Calculated properties

| Crystal | Case | Method | Maximum Cl-Mo-F angle [°] |
|---|---|---|---|
| gaseous MoFCl5⁻ | doublet, anion of: pentachlorofluoromolybdenum | ωB97X-D3(BJ) | 180 |